Calculated properties

## hexagonal Hf (space group P63/mmc, no. 194), interstitial iridium diffusion
r²SCAN results
remark: not checked against measurements; a lower path may be missing
solution energy at the highest saddle (against bulk Ir): 1.12 eV

## Si dangling bond with C, C, N back bonds plus an extra Cl, near the interface of nitrided SiO2 and 4H-SiC(11-20), 0.7 Å into the 4H-SiC from interface 1
r²SCAN results
remark: one site in one model; shallow levels aren't counted; a lower structure may be missing; includes a wider rearrangement of the stack
stable charge across the gap of 4H-SiC: 0.00 e

## alpha-AlF3 (space group R-3c), interstitial Ag, in the growth that favours it most, with chemical potentials relative to the elements of 0 eV for Ag
r²SCAN with HSE06 band edges results
remark: a lower state may be missing; an unsure finite-size correction; not checked against measurements
formation energy with Fermi level at valence band top (charge +3): -3.45 eV
formation energy with Fermi level at valence band top (charge +2): -4.16 eV

## interstitial hydrogen close to the interface between Al2O3 and In0.5Ga0.5As(110), 8.0 Å into the In0.5Ga0.5As from interface 2, the lower (110) face of In0.5Ga0.5As against Al2O3, bonded to 1 As at charge +1, bonded to 1 Ga at charge -1
HSE06 results
remark: one site in one model; a metastable level; this method missed its lab check; includes rebonding
mass-weighted displacement ΔQ between the charge states (0/-1): 14.9 amu^½ Å

## 4H-SiC, nitrogen-titanium pair (N_i–Ti_Si), 4H polytype, charge +2, spin 1/2, on the quasi-cubic site of Si, about Cs symmetry, nucleus: Ti with 5 C at 1.96 to 2.79 Å, 1 N at 2.15 Å and 2 Si at 2.64 Å, part of the defect, 2.15 Å from the atom with the most spin
PBEsol on HSE06 geometries results
remark: transition-metal guests' couplings missed their lab check
isotropic ⁴⁷Ti hyperfine coupling a: 1.94 MHz
axial ⁴⁷Ti hyperfine coupling b (A∥ = a + 2b): 0.62 MHz

## cubic Sc2O3 (space group Ia-3), interstitial Au
r²SCAN results
distance from the Au atom to its nearest neighbour, O (charge +5): 2.01 Å
distance from the Au atom to its nearest neighbour, O (charge +4): 2.02 Å
distance from the Au atom to its nearest neighbour, O (charge +2): 2.02 Å
distance from the Au atom to its nearest neighbour, O (charge -1): 2.29 Å

## tetragonal WSi2 (space group I4/mmm, no. 139), Sb impurity, rich limits set by the pure elements or spontaneous vacancies, ignoring other compounds
PBEsol on r²SCAN geometries results
remark: the same calculation in r2SCAN missed its lab check; may not be converged with the cell's size; this route is in doubt
equilibrium activation energy of diffusion by Si vacancies, from its most stable site (W-rich): 1.67 eV
equilibrium activation energy of diffusion by Si vacancies, from its most stable site (Si-rich): 2.34 eV

## CH2OH on C2H5-precovered Ru(0001) (5.9 C2H5/nm²), 1.02 nm² cell
r²SCAN+rVV10//rev-vdW-DF2 results
remark: the same calculation in rev-vdW-DF2 missed its lab check on clean surfaces
formation energy (against CH4(g), H2O(g) and H2(g)): 1.68 eV
change in adsorption energy from the clean surface (positive if weaker): 0.94 eV

## C (space group Fd-3m), Ge on C's site next to a vacancy of C, charge -1, spin 1/2, about C2h symmetry, nucleus: Ge with 6 C at 2.00 to 2.02 Å, part of the defect, 2.02 Å from the atom with the most spin
PBEsol on HSE06 geometries results
remark: not a gapped ground state in this method
quadrupole coupling eQVzz/h of ⁷³Ge: 19.5 MHz
net spin on the atom (in its Voronoi cell): 0.018 electrons

## gas-phase conversion of CuI to Cu(SiCl3) via silylation by Si2Cl6 with release of SiCl3I
ωB97X-D3(BJ) results
Cu-Si distance (new bond in the first product): 2.23 Å
Cu-Si Mayer bond order (new bond in the first product): 1.04
Hirshfeld charge on the Cu in the first product: 0.30 e
Si-I distance (new bond in the second product): 2.39 Å
Si-I Mayer bond order (new bond in the second product): 1.24
Hirshfeld charge on the Si in the second product: 0.29 e

## antipolar Pbca Hf0.5Zr0.5O2 (001) slab in vacuum (6 cation layers), indexed on a 10.0 × 5.2 × 5.1 Å cell, Hf and Zr in alternate planes, with 2 H2O taken up on each face per 53 Å² cell
r²SCAN+rVV10 results
remark: not checked against measurements; the bare film is only metastable; sensitive to the arrangement of H
change in ionisation energy from the bare film (from the bulk band edge, mean of both faces): -0.86 eV

## bare anatase TiO2(101), ordered monolayer of C6H6O (R-OH → RO* + H*, R = phenyl, H* on a surface anion), 5.17 molecules per nm², 2 per cell
rev-vdW-DF2 results
remark: this kind of calculation missed its lab check
monolayer thickness (from the uncoated surface's top atom to the molecules', not counting H): 5.2 Å